DFT results

compound; symmetry; case; functional; energy of hydrolysis to H2S [eV per H₂O]
Ag₈InGa₇Se₈S₈; P1; anion: S; r2SCANh; 0.03
Ag8Cu8Hg7MnGe8S32; I-4; anion: S; r2SCAN; 0.08
AgZn₃InS₅; P1; anion: S; r2SCAN+rVV10; 0.07
pyrite RuS₂; -; anion: S; HSE06+D3; 1.52
In₄SeS₅; Imma; anion: S; r2SCAN; 0.06